DFT results

Formula & Space group & Case & Method & Remark & Calculated band gap [eV] & experiment \\
\hline
monoclinic LiIn2S3I & #8 & - & MGGAC & - & 2.38 & - \\
tetragonal PtPd5As & #123 & ε_biax = +1.5% in the (001) plane & DFT (PBEsol) & - & 0.00 & - \\
RbLi2BrCl2 & Immm & +1.6% uniaxial strain along [010], other dimensions held & r2SCAN meta-GGA & - & 5.54 & - \\
trigonal V2TiS4Se2 & #156 & in the V2CrS4Se2 lattice & rev-vdW-DF2 & - & 0.00 & - \\
monoclinic C4H9N7 & #11 & pressurized to 2 GPa & HSE06+D3(BJ) & - & 6.32 & - \\
trigonal Ir2Pt7 & #162 & - & HSE06 hybrid DFT & - & 0.00 & - \\
cubic Nb6AlSn & #200 & - & HSE03 & - & 0.00 & - \\
trigonal RbAlSe2O8 & #164 & pressurized to 8 GPa & B1WC & - & 5.12 & - \\
trigonal Hf3Zr2VN6 & #156 & (0001) in-plane biaxial strain of +2%, no out-of-plane cell relaxation & HISS & - & 0.00 & - \\
trigonal InAl5SbAs5 & #156 & - & HSE06 hybrid DFT & - & 1.35 & - \\
cubic Ba2CdSeO6 & #225 & in the Ba2MgSeO6 lattice & GW (G0W0 from r2SCAN) & - & 2.45 & - \\
orthorhombic Ta3O8 & #51 & uniaxial strain ε = +0.75% along [010] & r2SCAN+SOC & - & 0.00 & - \\
tetragonal YSc2GaC & #123 & in the YSc2AlC lattice & r2SCAN meta-GGA & - & 0.00 & - \\
rhombohedral Na5H4F & #166 & ε_biax = -1% in the (0001) plane & DFT (PBEsol) & - & 3.41 & - \\
triclinic C10H8Br2Cl2N2Pd & #2 & pressurized to 1 GPa & r2SCAN+D3(BJ)-ATM & - & 2.75 & - \\
monoclinic ZrSeTe & #12 & uniaxial strain ε = +1.6% along [010] & vdW-DF-cx & - & 0.00 & - \\
Ti2As & Pnma & on the lattice of Ti2P & DFT (PBEsol) & - & 0.00 & - \\
orthorhombic TaNb2MoW12 & #69 & pressurized to 4 GPa & HSE06 hybrid DFT & - & 0.00 & - \\
monoclinic Ag2ZnSnSTe3 & #8 & ε_biax = +1% in the (001) plane & r2SCAN meta-GGA & doubtful: so small a gap may close between the k-points & 0.05 & - \\
tetragonal Ba2Ag4CuGe3 & #115 & ε_biax = +1.5% in the (001) plane & vdW-DF2 & - & 0.00 & - \\
Sn4Zn2Se5Te & P3m1 & on the lattice of Hg4Zn2Se5Te & DFT-LDA & - & 0.00 & - \\
orthorhombic LiSbS2 & #62 & - & evGW@r2SCAN & - & 2.90 & - \\
cubic Ba2RuFeS6 & #225 & - & TASK & - & 0.00 & - \\
monoclinic ordered Ga0.375Al0.625P0.125As0.875 & #6 & - & HSE06 hybrid DFT & - & 1.95 & - \\
orthorhombic HgSnSeTe & #38 & in the PbSnSeTe lattice & HSE06 hybrid DFT & - & 0.00 & - \\
tetragonal Sc7BiO4Te8 & #107 & - & DFT (PBEsol) & - & 0.00 & - \\
trigonal NbMo3S3Se5 & #156 & pressurized to 1 GPa & DFT-LDA & - & 0.00 & - \\
rhombohedral HgIn4As4Se & #160 & applied [0001]–[1-100] shear of +0.75% & vdW-DF2 & - & 0.00 & - \\
tetragonal KHBr2 & #140 & applied [001]–[100] shear of +3% & GW (G0W0 from r2SCAN) & - & 6.95 & - \\
monoclinic PtPdNi2SiGe3 & #6 & - & r2SCAN meta-GGA & - & 0.00 & - \\
SrNiSn3 & I4mm & - & r2SCAN meta-GGA & - & 0.00 & band gap = 0 eV (a metal, no gap) \\
CsB3S5 & P1 & +3% uniaxial strain along [100], other dimensions held & HSE06 hybrid DFT & - & 3.56 & - \\